Computed values

TaN (Fm-3m), free-standing 0.43 nm diameter [100] nanowire, 6 atoms per repeat, as Ta3N3; PBEsol on rescaled r2SCAN geometries (remark: this method missed its lab check on elements' work functions); WF 3.80 eV
Ni3Si (Pm-3m, cubic), dissolved Zr, chemical potentials bounded by the elemental phases or spontaneous vacancy formation, competing compounds not considered; PBEsol on r2SCAN geometries (remark: the same calculation in r2SCAN missed its lab check); equilibrium activation energy Q for diffusion via Ni vacancies in the Ni-rich limit, measured from its lowest-energy site 4.57 eV; equilibrium Ea for Ni-vacancy-assisted diffusion from the ground-state site, Si-rich 1.66 eV
pristine (101) facet of anatase TiO2, O atom (in C3H7O; bonded to C, and to Ti of the surface) of the adsorbed product of the step Ti(OiPr)4 → Ti(OiPr)3* + OiPr*, coverage = 0.86/nm2; r2SCAN ΔSCF on r2SCAN+rVV10 geometries (remark: not checked against measurements; the product may have lower forms); oxygen 1s core-level binding-energy shift relative to O bonded to C and Ti in gaseous Ti(OiPr)4 0.03 eV; initial-state part of the O 1s shift (relative to O bonded to C and Ti in gaseous Ti(OiPr)4) 1.52 eV; final-state (screening) part of the O 1s shift (relative to O bonded to C and Ti in gaseous Ti(OiPr)4) -1.49 eV
amorphous phase of GeS2, reaction Ge-S + HBr → Ge-Br + H-S of one molecule with one Ge-S bond, encounter complex before reaction at one typical 2.21 Å bond, first shell of attacked Ge: 4 S, of departing S: 2 Ge, angle at S 98°; r2SCAN+rVV10 (remark: a learned potential made the glass); internuclear distance r between the attacked germanium and the leaving sulfur 2.19 Å; interatomic distance from the attacked Ge center to the Br of the reacting molecule 4.30 Å; separation of the migrating hydrogen from the molecule-derived bromine 1.47 Å; distance between the leaving-group sulfur and the transferring hydrogen 3.05 Å